Computed values

VPt3Zn2 intermetallic in No. 123, -1.6% equibiaxial strain in (001) by SevenNet-l3i5 (machine-learned potential) => volume 14 A^3/atom
In5PSb4 in No. 160 by AM05 => volume 33 A^3/atom
Pb3S2Te in C2/c by DFT (PBEsol) => volume 28 A^3/atom
Rh5NiCu4 in P3m1 by HSEsol => volume 12 A^3/atom